First-principles data

We ran PBE on the (10-10) facet of iron palladium (FePd) (R-3m, no. 166) (film 5.5 angstroms in thickness) and found that its average nearest-neighbor distance is 2.535 Å, its vertical distance between the film's topmost and bottommost nuclei is 4.743 Å and its closest atom–atom distance is 2.467 Å.
When the NaCl-type thallium iodide(110) surface (film 10.1 angstroms in thickness) is calculated with LDA (remark: doubtful: it includes the strain energy of another functional's geometry), the surface energy σ is 0.25 J/m².
We ran PBE on YTaO4 (P21) and found that its orientationally averaged effective hole mass (harmonic average) is 1.865 m_0.
When a sheet of 2H-LaBr2 (P63/mmc) (1 layer) is calculated with PBE+D3, the DOS near EF (about ±0.2 eV) is 1.462 states/eV per atom.
When CoPd3 (Pm-3m) is calculated with PBEsol, the theoretical density is 11.46 g/cm3, the average nearest-neighbor distance is 2.686 Å, the a-axis lattice constant is 3.798 Å, the mean separation ⟨d⟩ between palladium and its 12 closest neighbors is 2.686 Å and the mean separation ⟨d⟩ between cobalt and its 12 closest neighbors is 2.686 Å.
We ran LDA on a sheet of ordered W0.5Mo0.5O3 (Pmn2_1, no. 31) (thickness 1 layer) (remark: doubtful) and found that its EA is 6.99 eV.
We ran PBE on the (110) facet of RuCoGaAl intermetallic (P4mm, no. 99) (film 4.2 angstroms in thickness) and found that its average nearest-neighbor distance is 2.465 Å, its vertical distance between the film's topmost and bottommost nuclei is 2.445 Å and its closest atom–atom distance is 2.417 Å.
We ran PBEsol on a chromium dopant on a titanium site (CrTi) in titanium iridium oxide TiIrO4 (P-42_1m, no. 113) (substituted fraction x = 1/4) and found that its substitution energy is 3.27 eV.
When a neutral Sb-on-Bi antisite (site 4 of 4) in Bi2SbTe3 (P3m1) (36-atom cell) is calculated with PBE+D3(BJ), the calculated gap between the highest occupied and lowest unoccupied levels is 0.076 eV.
When Ni2MnGa intermetallic (I4/mmm, no. 139) is calculated with MACE-MPA-0 (machine-learned potential), the mean atomic volume is 12.2 Å³ per atom.
When the neutral chromium vacancy (VCr) in O3-potassium chromium disulfide (28-atom host supercell, chemical potentials taken from the elemental phases) is calculated with SevenNet-0 (machine-learned potential), the formation enthalpy is 3.34 eV.
We ran r2SCAN on a zinc dopant on an aluminum site (ZnAl) (site 1 of 2) in NbNiAl2 intermetallic (I-4m2, no. 119) (substituted fraction x = 1/18) and found that its DOS near EF (about ±0.4 eV) is 0.769 states/eV per atom.
When the epsilon-dititanium nitride(001) surface (film 4.5 angstroms in thickness) is calculated with PBEsol, the DOS near EF (about ±0.2 eV) is 1.064 states/eV per atom.
When In3Ga5As8 (Cm) is calculated with LDA, the mean atomic volume is 24.2 Å³ per atom.
When Li4S3O (P3m1, no. 156) is calculated with PBEsol, the mean atomic volume is 13.9 Å³ per atom.
When the In3P2As(100) surface (Imm2, no. 44) (film 8.4 angstroms in thickness) is calculated with PBE, the calculated bandgap energy is 1.30 eV.
We ran PET-OMAD-S (machine-learned potential) on Li2Ag5 intermetallic (C2/m, no. 12) and found that its mean atomic volume is 16.1 Å³ per atom.
When the (010) surface of MoGeO4 (Cmmm) (6.7 Å film) is calculated with r2SCAN (remark: not the ground state; doubtful: it includes the strain energy of another functional's geometry), the surface energy σ is 0.97 J/m².
We ran r2SCAN on Ta3NbN4O4 (Cm, no. 8) and found that its a-axis lattice constant is 13.05 Å, its unit-cell parameter b is 3.858 Å, its length of lattice vector c is 6.733 Å and its interaxial angle β in the conventional cell is 107.7 degrees.
When Cu3AgSO (R3m, no. 160) is calculated with PBE+U (remark: doubtful: it relaxed to a cell whose proportions differ from the given one's by over 8%), the orientationally averaged effective hole mass (harmonic average) is 0.504 m_0 and the enthalpy of mixing ΔH_mix from the P-43m end members Ag4SO and Cu4SO is -11.13 meV/atom.
We ran optB86b-vdW on the pyrite-type palladium diselenide(001) surface (film 12.5 angstroms in thickness) (remark: doubtful: it includes the strain energy of another functional's geometry) and found that its surface energy σ is 0.55 J/m².
We ran PBEsol on CoPt3Cu2 intermetallic (P3m1, no. 156) and found that its E_form is -0.04 eV per atom.
We ran LAK on a neutral H interstitial in rock-salt TiN (Fm-3m) (32-atom cell) and found that its DOS near EF (about ±0.4 eV) is 0.393 states/eV per atom.
When the (010) surface of InGa5As6 (Cm) (18.6 Å film) is calculated with PET-MAD-S 1.6+D3(BJ) (machine-learned potential), the surface energy σ is 0.80 J/m².